{"compound": "amorphous In-Ga-Zn oxide (In:Ga:Zn = 10:1:1)", "system": "H atom (neighbours Ga at 1.59 Å (which has 3 O), Ga at 1.92 Å (4 O); nearest O at 2.36 and 2.48 Å) at an O vacancy holding two H (charge 0; as two H on metals; the missing O was bonded to 2 Ga and 1 Zn; nearest metals Ga at 1.6 Å, Ga at 2.1 Å, Zn at 2.1 Å, Ga at 3.2 Å and In at 3.5 Å)", "method": "LAK on r²SCAN geometries", "remark": "such values missed their lab check, which had only other elements; a learned potential made the glass; includes a lasting rearrangement of the glass", "quadrupole coupling C_Q of ²H [MHz]": 0.088, "field-gradient asymmetry η": 0.11}
{"compound": "Ge/Mg(0001) (single adatom)", "method": "transition-state theory on RPBE with r²SCAN+rVV10's prefactor", "remark": "the same calculation in r2SCAN+rVV10 missed its lab check on barriers", "rate per path of hopping in the easiest direction (25 °C) [s⁻¹]": 7.7e+10}
{"compound": "aqueous cleavage of the Si-O bond of Si(OH)3-OB(OH)3⁻ (a cluster model of borosilicate glass) by two HF", "system": "extra explicit H2O: 3, etchant: 1 mol/L, preassociated, mechanism: associative", "method": "r²SCAN-D4/SMD//B3LYP-D4", "remark": "this method missed its lab check", "Gibbs energy of the reactant complex relative to the separated reactants (25 °C) [kJ/mol]": -24.9, "Gibbs energy of the first transition state relative to the separated reactants (Si-F forms, 25 °C) [kJ/mol]": 20.9, "Gibbs energy of the first intermediate relative to the separated reactants (adduct, 25 °C) [kJ/mol]": 14.8, "Gibbs energy of the second transition state relative to the separated reactants (H transfer, 25 °C) [kJ/mol]": 42.2, "Gibbs energy of the second intermediate relative to the separated reactants (adduct, 25 °C) [kJ/mol]": -7.6, "Gibbs energy of the third transition state relative to the separated reactants (Si-O breaks, 25 °C) [kJ/mol]": 1.3}
{"compound": "argutite (GeO2)", "system": "interstitial Cr diffusion, path: the lowest for long-range travel along one line, charge +3", "method": "HSE06", "remark": "a rival form or path lies close; the supercell may bias an open shell's anisotropy; not checked against measurements", "lowest principal value of the saddle's elastic dipole less the ground state's orientation average (positive if it expands the crystal) [eV]": -11.3, "middle principal value of the saddle's elastic dipole less the ground state's orientation average (positive if it expands the crystal) [eV]": 5.9, "highest principal value of the saddle's elastic dipole less the ground state's orientation average (positive if it expands the crystal) [eV]": 16.6}
{"compound": "substitutional Bi on the Ta site in amorphous Ta50N32O18", "system": "mean of the per-site values", "method": "RPBE on r²SCAN geometries", "remark": "not checked against measurements; a learned potential made the glass", "substitution energy (against bulk Bi and bulk Ta) [eV]": 3.68}
{"compound": "Si(001)-2×1 with all other surface sites capped by H", "system": "loss peak (mostly the Ge-H stretch of GeH bonded to three Si) in the infrared difference spectrum (after less before, reacting groups only, field normal to the surface, 20 cm-1 line width) of the step Br* + H* → HBr(g) (at neighbouring atoms of two dimers in one row (Ge-Br and Ge-H)), 2.4 nm² per periodic cell", "method": "r²SCAN+rVV10", "remark": "the product may have lower forms", "harmonic wavenumber [cm-1]": 2089}
{"compound": "aqueous-phase reaction SiH3-SiH3 + NH2O⁻ (Si–Si cleavage, Si cluster model)", "system": "associative attack at 1 molar etchant, with 3 more water molecules included explicitly", "method": "DLPNO-CCSD(T)/CBS//B3LYP-D4 plus ωB97M-V/SMD solvation", "remark": "this method missed its lab check; the change with temperature is unreliable", "log10 of the Eyring rate per bond in s⁻¹ (80 °C, 1 mol/L of etchant)": 4.4}
{"compound": "MoP", "space_group": "P-6m2", "system": "WC-type structure, in shear on (0001) along [2-1-10], other stresses relaxed", "method": "r2SCAN", "remark": "past the first instability in r2SCAN", "true shear stress (at 24.5% shear strain) [GPa]": 27.3, "true shear stress (at 28% shear strain) [GPa]": 27.7, "true shear stress (at 31.5% shear strain) [GPa]": 27.0}